Simulation summary

In3GaS3Se3 (R3) was studied in PBEsol, where its elastic constant C44 equals 14.90 GPa, its Poisson's ratio (Hill average) equals 0.373, its longitudinal speed of sound in a polycrystal equals 4.274 km/s, its transverse speed of sound in a polycrystal equals 1.921 km/s and its elastic Debye temperature equals 228.0 K.
Within PET-OMat-S (machine-learned potential), trigonal ordered Rb$_{0.5}$Cs$_{2.5}$P (#156) is found to have an elastic constant C44 of 3.51 GPa and a Poisson's ratio (Hill average) of 0.382.
LuAlB2O6 (R-3) was studied in MACE-MPA-0 (machine-learned potential), where its elastic constant C44 equals 74.74 GPa, its Poisson's ratio (Hill average) equals 0.277, its longitudinal speed of sound in a polycrystal equals 7.357 km/s, its transverse speed of sound in a polycrystal equals 4.087 km/s and its elastic Debye temperature equals 639.2 K.
rhombohedral Hg$_2$Mg$_2$S$_3$Se (#160) was studied in PET-OMat-S (machine-learned potential), where its elastic constant C44 equals 14.57 GPa, its Poisson's ratio (Hill average) equals 0.349, its longitudinal speed of sound in a polycrystal equals 3.773 km/s, its transverse speed of sound in a polycrystal equals 1.819 km/s and its elastic Debye temperature equals 205.9 K.
rhombohedral SrBaRbO$_6$I (#146) was studied in MACE-MPA-0 (machine-learned potential), where its elastic constant C44 equals 15.54 GPa, its Poisson's ratio (Hill average) equals 0.310, its longitudinal speed of sound in a polycrystal equals 3.932 km/s, its transverse speed of sound in a polycrystal equals 2.062 km/s and its elastic Debye temperature equals 256.8 K.
tetragonal CdRb$_2$F$_4$ (#139) was studied in SevenNet-0 (machine-learned potential), where its elastic constant C44 equals 13.18 GPa, its Poisson's ratio (Hill average) equals 0.304, its longitudinal speed of sound in a polycrystal equals 3.643 km/s, its transverse speed of sound in a polycrystal equals 1.933 km/s and its elastic Debye temperature equals 234.9 K.
Within PBEsol, In7P3As4 (R3m) is found to have an elastic constant C44 of 25.06 GPa, a Poisson's ratio (Hill average) of 0.294, a Vickers hardness (empirical estimate) of 4.309 GPa, a longitudinal speed of sound in a polycrystal of 4.314 km/s, a transverse speed of sound in a polycrystal of 2.329 km/s and an elastic Debye temperature of 258.1 K.
Within SevenNet-l3i5 (machine-learned potential), trigonal Al$_6$CuAg$_3$ (#164) is found to have an elastic constant C44 of 18.97 GPa, a Poisson's ratio (Hill average) of 0.410, a longitudinal speed of sound in a polycrystal of 4.471 km/s, a transverse speed of sound in a polycrystal of 1.749 km/s and an elastic Debye temperature of 232.5 K.
tetragonal InCu$_2$Au (#119) was studied in PBEsol, where its elastic constant C44 equals 45.95 GPa, its Drude plasma energy (mean over directions) equals 7.921 eV, its Drude plasma energy (in the basal plane) equals 8.037 eV, its Drude plasma energy (along c) equals 7.682 eV, its resistivity times mean free path, ρλ (mean over directions) equals 8.958 10⁻¹⁶ Ω m² and its resistivity times mean free path, ρλ (in the basal plane) equals 8.830 10⁻¹⁶ Ω m².
tetragonal AlMn$_2$LaMg (#119) was studied in PET-OMat-S (machine-learned potential) (remark: doubtful: it relaxed to a cell whose proportions differ from the given one's by over 8%), where its elastic constant C44 equals 35.67 GPa, its Poisson's ratio (Hill average) equals 0.288, its longitudinal speed of sound in a polycrystal equals 4.343 km/s, its transverse speed of sound in a polycrystal equals 2.370 km/s and its elastic Debye temperature equals 285.6 K.
Within PET-OMAD-S+D3(BJ) (machine-learned potential), HgAlSbTe (R3m) is found to have an elastic constant C44 of 15.12 GPa, a Poisson's ratio (Hill average) of 0.345, a longitudinal speed of sound in a polycrystal of 3.358 km/s, a transverse speed of sound in a polycrystal of 1.633 km/s and an elastic Debye temperature of 175.1 K.
rhombohedral Cu$_3$VY$_2$ (#166) was studied in PET-OMat-S (machine-learned potential), where its elastic constant C44 equals 20.38 GPa, its Poisson's ratio (Hill average) equals 0.363, its longitudinal speed of sound in a polycrystal equals 4.053 km/s, its transverse speed of sound in a polycrystal equals 1.879 km/s and its elastic Debye temperature equals 241.4 K.